{"compound": "NbW3S6Se2", "space_group": "Imm2", "system": "Mo incorporated on the W sublattice (next to 6 S), 1 in 6", "method": "HSE06+D3(BJ)", "remark": "doubtful: it includes the strain energy of another functional's geometry", "substitution energy E_sub [eV]": -0.17}
{"compound": "Sr3Ga3Ge2NbO14", "space_group": "P321", "system": "Al substituting for Ga, 1 in 6", "method": "DFT (PBEsol)", "substitution energy E_sub [eV]": -2.76}
{"compound": "InSn", "space_group": "P-6m2", "system": "Pb incorporated on the In sublattice, 1 in 18", "method": "PET-OMAD-S (machine-learned potential)", "substitution energy E_sub [eV]": 0.04}
{"compound": "Zr6BiSb", "space_group": "Pm-3", "system": "As incorporated on the Bi sublattice, 1 in 4", "method": "r²SCAN+SOC", "substitution energy E_sub [eV]": -0.97}
{"compound": "CaNi2Ga", "space_group": "C2/m", "system": "Ti incorporated on the Ca sublattice (20-fold site), 1 in 9", "method": "SevenNet-l3i5 (machine-learned potential)", "substitution energy E_sub [eV]": 0.80}
{"compound": "Y5AgZn2", "space_group": "Fmmm", "system": "Ca incorporated on the Y sublattice (15-fold site), 1 in 20", "method": "HSE06 hybrid DFT", "substitution energy E_sub [eV]": 0.31}
{"compound": "Mg3Ir2Cu", "space_group": "C2/m", "system": "Au incorporated on the Ir sublattice, 1 in 8", "method": "r²SCAN-L", "remark": "doubtful: it includes the strain energy of another functional's geometry", "substitution energy E_sub [eV]": -0.15}
{"compound": "Ag2GeS3", "space_group": "Cmc21", "system": "In incorporated on the Ge sublattice, 1 in 6", "method": "HSE06 hybrid DFT", "remark": "doubtful: it includes the strain energy of another functional's geometry", "substitution energy E_sub [eV]": 0.50}
{"compound": "Cd4Zn2Se5Te", "space_group": "P3m1", "system": "Br incorporated on the Se sublattice (site 2 of 5), 1 in 15", "method": "SG4", "substitution energy E_sub [eV]": 0.74}
{"compound": "TaS2", "system": "Bi incorporated on the S sublattice in a sheet, 1 in 24", "method": "optPBE-vdW", "remark": "doubtful: it includes the strain energy of another functional's geometry", "substitution energy E_sub [eV]": 2.34}
{"compound": "Au5In3", "space_group": "Cmcm", "system": "Pb incorporated on the In sublattice (7-fold site), 1 in 12", "method": "HSE06 hybrid DFT", "substitution energy E_sub [eV]": 0.40}
{"compound": "SnGe9Si2", "space_group": "P-4m2", "system": "In incorporated on the Sn sublattice, 1 in 4", "method": "SCAN", "remark": "doubtful: it includes the strain energy of another functional's geometry", "substitution energy E_sub [eV]": 0.00}
{"compound": "BaLaZn2Si2", "space_group": "P-3m1", "system": "Cd incorporated on the Zn sublattice, 1 in 8", "method": "HSE06 hybrid DFT", "remark": "doubtful: it includes the strain energy of another functional's geometry", "substitution energy E_sub [eV]": 0.36}
{"compound": "UCuSb", "space_group": "P63/mmc", "system": "Y substituting for U, 1 in 12", "method": "DFT (PBEsol)", "substitution energy E_sub [eV]": -0.88}
{"compound": "Cs2GeAs2", "space_group": "Ibam", "system": "S incorporated on the As sublattice, 1 in 12", "method": "r2SCAN meta-GGA", "substitution energy E_sub [eV]": -0.50}
{"compound": "ZrPdAs", "space_group": "P31m", "system": "Nb incorporated on the Zr sublattice, 1 in 9", "method": "DFT (PBEsol)", "substitution energy E_sub [eV]": 1.46}
{"compound": "Hf3Co2Ni4Si6", "space_group": "C2/m", "system": "Pt incorporated on the Ni sublattice (site 1 of 2), 1 in 12", "method": "PET-OMat-S (machine-learned potential)", "substitution energy E_sub [eV]": -0.10}
{"compound": "Ti2AlC MAX phase", "space_group": "P63/mmc", "system": "Cd incorporated on the Ti sublattice, 1 in 16", "method": "r2SCAN meta-GGA", "substitution energy E_sub [eV]": 3.82}
{"compound": "Cu4TeSe5", "space_group": "Pmmn", "system": "S substituting for Se (next to 4 Cu), 1 in 20", "method": "HSE06 hybrid DFT", "remark": "doubtful: it includes the strain energy of another functional's geometry", "substitution energy E_sub [eV]": -0.04}
{"compound": "UH2O4", "space_group": "Cmce", "system": "Nb substituting for U, 1 in 8", "method": "DFT (PBEsol)", "substitution energy E_sub [eV]": 5.35}
{"compound": "CoNi2Cu", "space_group": "P4/mmm", "system": "Mn substituting for Cu, 1 in 8", "method": "DFT (PBEsol)", "substitution energy E_sub [eV]": -0.12}
{"compound": "CaMgScIn", "space_group": "F-43m", "system": "Zr incorporated on the Sc sublattice, 1 in 8", "method": "SOGGA", "remark": "doubtful: it includes the strain energy of another functional's geometry", "substitution energy E_sub [eV]": 0.75}
{"compound": "D03 Cu3Al", "system": "Rh incorporated on the Cu sublattice (next to 8 Cu), 1 in 24", "method": "SevenNet-0 (machine-learned potential)", "substitution energy E_sub [eV]": -0.60}
{"compound": "GeSb4Se7", "space_group": "P-3m1", "system": "Cl substituting for Se (site 3 of 4), 1 in 28", "method": "r²SCAN+rVV10", "substitution energy E_sub [eV]": -0.01}